DFT results

Q: What does HSE06 on r2SCAN+rVV10 geometries give for HfO2 in the orthorhombic Pbcn structure with 6.25% Ho on the cation sublattice and 1.56% charge-compensating vacancies on the O sublattice (cell and ions relaxed to zero stress, single Hf30Ho2O63 SQS cell) (remark: not checked against measurements; 4f levels left out)?
A: The HOMO energy relative to the polar Pca2_1 phase, anion-aligned is -0.30 eV and the conduction-band offset relative to the polar Pca21 phase (anion-aligned) is -0.22 eV.

Q: What does HSE06 on r2SCAN+rVV10 geometries give for the nonpolar orthorhombic Pbcn polymorph of HfO2 in which Sc occupies 6.25% of the metal positions and H occupies 3.12% of the anion positions (cell and ions relaxed to zero stress, single Hf30Sc2O62H2 SQS cell) (remark: not checked against measurements)?
A: The HOMO energy relative to the polar Pca2_1 phase, anion-aligned is -0.35 eV and the conduction-band offset relative to the polar Pca21 phase (anion-aligned) is 0.07 eV.

Q: What does HSE06 on r2SCAN+rVV10 geometries give for the tetragonal polymorph of HfO2 (P42/nmc) with 3.12% of its cation sites taken by Ca and 3.12% by W (cell and ions relaxed to zero stress, single Hf30CaWO64 SQS cell) (remark: not checked against measurements)?
A: The HOMO energy relative to the polar Pca2_1 phase, anion-aligned is -0.14 eV and the conduction-band offset relative to the polar Pca21 phase (anion-aligned) is 0.18 eV.

Q: What does HSE06 on r2SCAN+rVV10 geometries give for La-doped t-Hf0.5Zr0.5O2 (P42/nmc) with 6.25% cation substitution, 1.56% charge-compensating and 1.56% uncompensated O vacancies per O site (cell and ions relaxed to zero stress, single Hf15Zr15La2O62 SQS cell) (remark: not checked against measurements; the tetragonal cell is distorted, and is tetragonal only on average)?
A: The HOMO energy relative to the polar Pca2_1 phase, anion-aligned is -0.57 eV and the conduction-band offset relative to the polar Pca21 phase (anion-aligned) is 0.39 eV.